First-principles data

ωB97X-D3(BJ) predicts that the product complex of the gas-phase protolysis RuCp2 + HCl → RuCpCl + CpH (singlet) has a molar entropy at 298 K and 1 bar referenced to the isolated reactants of -125.4 J/(mol K) and a Hirshfeld charge of the first reactant fragment of 0.31 e.
rev-vdW-DF2 gives α-niobium hemicarbide in Pnma a volume per atom of 14 Å³ per atom.
ωB97M(2)//PBE0-D3(BJ) predicts that the gas-phase reaction Cr(C6H6)2 → Cr(C6H6) + C6H6 (remark: not checked against measurements; far from the other functionals) has a DH_298 (bond dissociation enthalpy) of 409.3 kJ/mol.
r²SCAN gives a Zn atom (neighbours O at 1.85, 1.93 and 1.96 Å; nearest metal Ga at 2.73 Å; 2.16 Å from the defect) at an O vacancy (charge +1; the missing O was bonded to 4 Zn; nearest metals Zn at 1.8 Å, Zn at 2.0 Å, Zn at 2.2 Å, Zn at 2.7 Å and Zn at 3.6 Å) in amorphous Ga-Zn-O with Ga:Zn = 1:5 (remark: a learned potential made the glass; this form is never the stable one in HSE06) a s-projected atomic spin population (PAW sphere) of 0.004 electrons, a p spin population ρ_p inside the atom's PAW sphere of 0.009 electrons and an on-site d spin population (PAW sphere) of 0.007 electrons.
r2SCAN+rVV10 gives the reaction (O)2HfCl2* + H2O → (O)2HfCl(OH)* + HCl (co-reactant's ligand exchange; following O-H* + HfCl4 → O-HfCl3* + HCl and then O-H* + O-HfCl3* → (O)2HfCl2* + HCl; the grafted Hf is bonded to two O of the surface) on hydroxylated m-HfO2(-111), OH_t = 2.3 nm⁻² and OH_br = 2.3 nm⁻² (t = terminal, br = bridging) (1.31 nm² cell) (remark: the reference surface relaxed to a lower form) a d(Hf-O) of the new bond, product of 1.92 Å.
LDA predicts that polar orthorhombic (Pca21) ZrO2 with N on 3.12% of the anion sites and compensating vacancies on 1.56% of the O sites ((001) film at +2% biaxial strain, Zr32O61N2 cell, single domain, axis 1 the long one and 3 along the polarization as counted from fluorite) (remark: not checked against measurements) has an effective piezoelectric coefficient d33,f of a clamped film along the film normal of -5.51 pm/V.
HSE gives polar orthorhombic (Pca21) HfO2 with Si on 6.25% of the cation sites, with the dopants filling adjacent cation planes in turn, normal to the polar phase's b axis (stress-free, Hf30Si2O64 cell) (remark: not checked against measurements; the polar phase is strongly distorted) a cell parameter a of 5.254 Å, a b-axis lattice constant of 5.030 Å and a unit-cell dimension along the c axis of 5.054 Å.
a collision-limit estimate on ωB97M(2)//PBE0-D3(BJ) gives the gas-phase reaction [AlEt3]2 → 2 AlEt3 (remark: not checked against measurements) a log10 of the upper limit to the high-pressure-limit rate constant (s⁻¹) at 200 °C of 11.0 and a log10 of the upper limit to the high-pressure-limit rate constant (s⁻¹) at 300 °C of 12.5.